Simulation summary

[r²SCAN] Mg4Ir2In5 (P2/m): atomic volume = 21 Å³/atom
[HSE] ZnScF5 (C2/c): calculated smallest valence-to-conduction band separation at the same k-point = 8.00 eV, calculated electronic band gap E_g with SOC included = 7.99 eV
[r²SCAN+U] tetragonal rutile VO2: saturation magnetic polarisation J_s = 0.39 T
[r²SCAN] Y11In6Si4 (I4/mmm): number of electrons in occupied 4d states per Y atom = 2.0, centroid of the occupied Y 4d PDOS (E_F = 0) = -1.73 eV, number of electrons in occupied 5s states per In atom = 1.1, centroid of the occupied In 5s PDOS (E_F = 0) = -5.50 eV, number of electrons in occupied 5p states per In atom = 2.4, centroid of the occupied In 5p PDOS (E_F = 0) = -1.89 eV
[r²SCAN] MgCu4ZnGa2 (P4/mmm): magnitude of e²qQ/h at the Cu site = 0.393 MHz, max. NQR freq. (Cu) = 0.206 MHz, electric field gradient (EFG) V_zz at zinc nuclei = 0.79 ×10²¹ V/m², η_Q(Zn) = 0.00, magnitude of e²qQ/h at the Zn site = 2.32 MHz, max. NQR freq. (Zn) = 0.696 MHz
[r²SCAN+rVV10] C38H18O12S2 (P-1): electron effective mass = 3.90 m0
[r²SCAN+rVV10] AgTi3Te6 (R-3): mean Bader effective charge Q_B of Ag = 0.24 e, mean Bader effective charge Q_B of Ti = 1.47 e, mean Bader effective charge Q_B of Te = -0.78 e
[r²SCAN] TiV2Mo (Immm): nearest-neighbour V–Mo distance = 2.57 Å, nearest-neighbour Ti–Mo distance = 2.69 Å